DFT results

## GaSb (110) surface, otherwise clean, reaction SH* → S* + H* (decomposition of an adsorbed fragment; the group's H moves to a surface Sb atom that is three or more bonds from its site, and its S atom bonds to a surface Sb atom that is bonded to its site) at two bonded surface atoms (Ga-SH and Sb-H), 1.58 nm² cell
r²SCAN+rVV10 results
d(H–Sb) at the TS (bond formed): 1.70 Å
d(S–Sb) at the TS (bond formed): 2.76 Å
R(S-H) in the transition-state geometry, bond broken: 3.05 Å
lower bound on the TS imaginary frequency: 43 cm⁻¹